DFT results

- Ge(110), with one H on each top Ge atom, etch step Cl2(g) → Cl (on a further Ge) + Cl (on the site's own Ge), with the surface's Ge-Ge and Ge-Ge parted, and Ge-H formed (the first reaction of Cl2 near the Ge-Ge chain bond of (*Ge)(*GeH)2GeH), 1.36 nm² cell: r²SCAN+rVV10 ΔE_ZPE, adsorbed reactant to TS -0.03 eV, vibrational zero-point correction to the saddle-point energy relative to the infinitely separated reactants -0.03 eV, vibrational zero-point correction to ΔE_ads of the unreacted molecule 0 eV, ZPE correction to the reaction energy (separated reactants → product) 0.00 eV
- hydroxylated monoclinic-phase HfO2(-111) slab with 2.3 on-top OH, 2.3 bridging OH and 2.3 H2O per nm², reaction O-H* + Sn(NMe2)4 → O-Sn(NMe2)3* + HNMe2 (first ligand exchange), lateral cell area of 1.31 nm²: r²SCAN+rVV10 change in activation energy on including ZPE, with the adsorbed state as the initial state -0.08 eV, ZPE contribution to the saddle-point energy relative to the separated reactants -0.05 eV, zero-point vibrational contribution to ΔE_ads in the pre-reaction state 0.03 eV, zero-point energy correction to the reaction energy from the separated reactants to the separated products -0.02 eV
- α-cristobalite SiO2(101) at a hydroxyl coverage of 4.9 nm⁻² (one OH per silanol Si), reaction O-H* + GeCl4 + H2O → O-GeCl3* + HCl + H2O (first ligand exchange), lateral cell size 1.63 nm²: r²SCAN+rVV10 change in zero-point energy from the adsorbed initial state to the transition state -0.08 eV, ΔE_ZPE of the TS, referenced to infinitely separated reactants 0.04 eV, zero-point correction to the co-adsorption energy of both molecules before reaction 0.13 eV, zero-point energy correction to the reaction energy (separated reactants to separated products) -0.11 eV
- Si(110), with one H on each top Si atom, etch step Br2(g) → Br (held as an anion, near the surface but with no covalent bond to it) + Br (on a further Si and its neighbour Si), with the surface's Si-Si parted (the first reaction of Br2 near the Si-Si chain bond of (*Si)(*SiH)2SiBr), 1.25 nm² cell: r²SCAN+rVV10 ΔE_ZPE, adsorbed reactant to TS 0.00 eV, vibrational zero-point correction to the saddle-point energy relative to the infinitely separated reactants 0.01 eV, vibrational zero-point correction to ΔE_ads of the unreacted molecule 0.01 eV, ZPE correction to the reaction energy (separated reactants → product) 0.02 eV